Compound; Functional; Minimum bond length from adsorbed-species boron to surface molybdenum [Å]; Minimum bond length from adsorbed-species hydrogen to surface molybdenum [Å]; B–H bond length in the adsorbate [Å]
BH2/Mo(110); rev-vdW-DF2; 2.15; 2.09; 1.25